Calculated properties

Compound	Symmetry	Case	Functional	Remark	Result
HfZrTa2Sn2	Fmm2, No. 42	-	r2SCAN+D3(BJ)-ATM	-	electronic density of states near the Fermi level (within about 0.4 eV) 0.495 states/eV per atom
Sr2Zn4Ga3Ge	C222, No. 21	Zn_Ga^{0} (5-fold site), pure-element reservoirs, 30-atom supercell	mBEEF	doubtful: it includes the strain energy of another functional's geometry	E_f 0.5 eV
Y2Pd6B	R-3m	(10-11) surface, 9.7 Å film	r2SCAN meta-GGA	-	electron work function 4.4 eV
TaNb2WC3	R3m, No. 160	-	r2SCAN meta-GGA	-	electronic density of states near the Fermi level (within about 0.4 eV) 0.405 states/eV per atom
PtInF6	P-1	neutral In vacancy, 32-atom cell	r2SCAN meta-GGA	-	electronic density of states near the Fermi level (within about 0.4 eV) 0.193 states/eV per atom
LaSc2Ga4	Immm	-	HSE03	-	theoretical bandgap 0.0 eV
TiCoGe	Pnma, No. 62	-	r2SCAN meta-GGA	-	volumetric mass density 7.317 g/cm3; mean nearest-neighbour distance 2.437 angstrom; cell parameter a 6.202 angstrom; b-axis lattice constant 3.779 angstrom; cell parameter along the c axis 6.950 angstrom; average distance between Co and its 12 nearest neighbours 2.650 angstrom
(10-11)-oriented Sn3As2S6 surface	P-3, No. 147	4.4 Å thick layer	HSE06 hybrid DFT	-	surface energy γ 0.1 J/m²
TiPdNiAu	-	(100)-cut slab, film thickness ~8 Å	DFT (PBEsol)	-	cell parameter a 3.837 angstrom; b-axis lattice constant 7.659 angstrom; mean nearest-neighbour distance 2.604 angstrom; thickness d from the bottommost to the topmost atom 6.031 angstrom
(110)-oriented VPt4Pd2 surface	C2/m, No. 12	3.5 Å thick layer	r2SCAN meta-GGA	-	mean nearest-neighbour distance 2.432 angstrom; film thickness t from the outermost nuclear positions 2.517 angstrom; min. internuclear distance 2.401 angstrom
YSeF	P6_3/mmc, No. 194	P_Se, 1/8 substitution	BLYP	-	theoretical ε(lowest unoccupied) − ε(highest occupied) 0.000 eV
YAgSn	-	(10-10)-cut slab, approx. thickness 8 Å, Zn instead of the outermost Ag	DFT (PBEsol)	-	theoretical bandgap 0.0 eV